First-principles data

At the HSE06 on r2SCAN geometries level, an O atom (bonded to 1 Ga and 2 Zn at 1.82 to 2.01 Å) in amorphous Ga-Zn oxide (Ga:Zn = 1:1) (defect-free, quenched sample 6) (remark: such values missed their lab check; a learned potential made the glass) shows a C_Q(¹⁷O) of 3.57 MHz.